At the DFT (PBEsol) level, the zirconium aluminum nitride Zr₂AlN (P6₃/mmc) ((0001) in-plane biaxial strain of +1.6%) shows a lattice constant a of 3.274 Å, a lattice constant c of 14.16 Å, a density of 5.644 g/cm³, a mean distance to the nearest neighbour of 2.441 Å, a shortest distance from Zr to its first shell of neighbours of 2.263 Å and a longest distance from Zr to its first shell of neighbours of 2.263 Å.

According to DFT (PBE), the lead tin telluride Pb₃SnTe₄ (P4/mmm) ((001) in-plane biaxial strain of +2.4%) has a lattice constant a of 4.725 Å, a lattice constant c of 13.07 Å, a density of 7.120 g/cm³, a mean distance to the nearest neighbour of 3.253 Å, a shortest distance from Sn to its first shell of neighbours of 3.226 Å and a longest distance from Sn to its first shell of neighbours of 3.341 Å.